{"formula": "Pca2_1 ZrO2 (001) slab in vacuum (6 cation layers)", "case": "polar axis [001], positive face: F⁻ added, negative face: O → F, 1 each per 27 Å²", "xc": "one-shot HSE06 on r2SCAN+rVV10 orbitals and geometries", "remark": "this method missed its lab check; the k-mesh can miss a band edge", "bulk-referenced ionization potential of the positively polarized surface [eV]": 7.34, "bulk-referenced IP on the negative side of the polarization [eV]": 8.42}